Calculated properties

With the study of adsorption in HSE06 (starting from r2SCAN+rVV10's structures), we obtain for Zr3TeCl7 (0001) [P-3m1, No. 164] (slab: large) an adsorption energy of CO by HSE06 of -0.01 eV.
With the study of adsorption in HSE06 (starting from r2SCAN's structures), we obtain for the (131) surface of Hf5TiN6 [C2/m] an adsorption energy of CO by HSE06 of -1.002 eV.
With the study of adsorption in HSE06 (starting from r2SCAN+rVV10's structures), we obtain for PtCuSbS2 (001) [Pnma, No. 62] (slab: large) an adsorption energy of CO by HSE06 of -0.65 eV.
With the study of adsorption in HSE06 (starting from r2SCAN's structures), we obtain for GaInCu2Te4 (110) [I-4, No. 82] an adsorption energy of CO by HSE06 of -0.43 eV.
With the study of adsorption in HSE06 (starting from r2SCAN+rVV10's structures), we obtain for SnLa2Se5 (100) [Pbam, No. 55] an adsorption energy of CO by HSE06 of -0.33 eV.
With the study of adsorption in HSE06 (starting from r2SCAN's structures), we obtain for Zn3MgO4 (210) [Pmn2_1, No. 31] (slab: large) an adsorption energy of CO by HSE06 of -0.45 eV.
With the study of adsorption in HSE06 (starting from r2SCAN+rVV10's structures), we obtain for the (010) surface of CdAlSbS [Pca21] (slab: large) an adsorption energy of CO by HSE06 of -0.12 eV.
With the study of adsorption in HSE06 (starting from r2SCAN's structures), we obtain for AgTbBaTe3 (130) [Cmcm, No. 63] an adsorption energy of CO by HSE06 of -0.47 eV.
Calculations on AuMgEr (11-21) [P-62m, No. 189] with the study of adsorption in HSE06 (starting from r2SCAN's structures) (remark: on one of two sides that nearly tie) yield an adsorption energy of CO by HSE06 of -1.36 eV and an adsorption energy of H less that of CO by HSE06 of 0.41 eV.
Calculations on Mo5GeB2 (112) [I4/mcm, No. 140] with the study of adsorption in HSE06 (starting from r2SCAN's structures) yield an adsorption energy of CO by HSE06 of -2.62 eV.
Calculations on the (001) surface of nickel thiocyanate (Ni(SCN)2) [C2/m, No. 12] with the study of adsorption in HSE06 (starting from r2SCAN+rVV10's structures) yield an adsorption energy of CO by HSE06 of 0.00 eV.
Calculations on Sn3SrSe4 (01-15) [R-3m, No. 166] (slab: large) with the study of adsorption in HSE06 (starting from r2SCAN's structures) yield an adsorption energy of CO by HSE06 of -0.26 eV.